First-principles data

When hexagonal Sc6MnAl2 (P-62m) is calculated with DFT (r2SCAN), the absorption cross section per unit volume of a small sphere in water from 400 to 700 nm is 21 μm²/μm³ and the absorption cross section per unit volume of a small sphere in water from 700 to 1350 nm is 6.4 μm²/μm³.
When tetragonal Sc2ZrAu2 (P4/mbm) is calculated with DFT (r2SCAN), the real part ε1 of the complex permittivity for 633 nm light is -6.3 and the imaginary dielectric function ε2(633 nm) is 17.
We ran DFT (r2SCAN) on cubic Ta2MoIr (Fm-3m) and found that its volume is 16.3 Å3/atom.
When La3Mg2Zn (P4/mmm) is calculated with DFT (r2SCAN), the unscreened Drude plasma energy is 3.02 eV, the energy of the lowest plasmon mode is 4.84 eV, the width of the transparency window above the plasmon is 0.00 eV, the plasmonic figure of merit −ε′/ε″ at 633 nm is 0.30, the solar absorptance of an opaque sample is 38 % and the visible light transmittance of a 10 nm film is 25 %.
We ran r2SCAN+U on monoclinic NbVO4 (P2/c) and found that its principal component of the electric field gradient at the niobium site is 8.15 ×10²¹ V/m², its niobium electric field gradient (EFG) asymmetry parameter is 0.16, its magnitude of the Nb quadrupole coupling constant is 63.1 MHz, its Nb NQR frequency ν_NQR (highest line) is 10.5 MHz, its principal component of the electric field gradient at the vanadium site is -7.91 ×10²¹ V/m² and its vanadium electric field gradient (EFG) asymmetry parameter is 0.10.
We ran DFT (r2SCAN) on orthorhombic gallium niobate (Pnc2) and found that its elastic shear modulus is 73.7 GPa, its E-modulus is 197 GPa, its Poisson ratio is 0.34, its ρ_calc is 5.89 g/cm^3, its bulk modulus −V(∂P/∂V) is 196 GPa and its universal anisotropy index A^U is 0.49.
When orthorhombic TiO(SeO4) (Pnma) is calculated with DFT (r2SCAN), the me* (DOS) is 5.6 m0, the effective density of states at the conduction band edge at room temperature is 3.3e+20 cm⁻³, the CB1–CB2 separation is 0.00 eV, the hole effective mass mh* is 2.0 m0, the valence band DOS mass is 6.4 m0 and the NV (300 K) is 4.1e+20 cm⁻³.
When CaAg2TeSe4 (Imma) is calculated with DFT (r2SCAN), the stiffness matrix element C11 is 89.0 GPa, the stiffness matrix element C12 is 50.7 GPa, the stiffness matrix element C13 is 44.9 GPa, the stiffness matrix element C22 is 84.3 GPa, the stiffness matrix element C23 is 47.6 GPa and the stiffness matrix element C33 is 65.0 GPa.
When Pd2Au2Zn3 (C2/m) is calculated with DFT (r2SCAN), the stiffness matrix element C11 is 171 GPa, the stiffness matrix element C12 is 124 GPa, the stiffness matrix element C13 is 87.4 GPa, the stiffness matrix element C22 is 176 GPa, the stiffness matrix element C23 is 124 GPa and the stiffness matrix element C33 is 193 GPa.
We ran DFT (r2SCAN) on 9R copper and found that its (ρλ)_max (worst transport axis) is 7.72 ×10⁻¹⁶ Ω m².
When orthorhombic LaYAlSi (Amm2) is calculated with DFT (r2SCAN), the ε2^inter(0.5 eV) is 26, the ε2^inter(0.75 eV) is 22, the ε2^inter(1 eV) is 21, the ε2^inter(1.25 eV) is 18, the ε2^inter(1.5 eV) is 15 and the ε2^inter(2 eV) is 15.
When orthorhombic CoUO4 (Imma) is calculated with r2SCAN+U, the bulk-to-shear modulus ratio is 2.01, the longitudinal elastic wave velocity (vl) is 4.84 km/s, the vt is 2.65 km/s, the average elastic wave velocity vm is 2.95 km/s, the ΘD is 380 K and the minimum lattice thermal conductivity is 1.1 W/(m·K).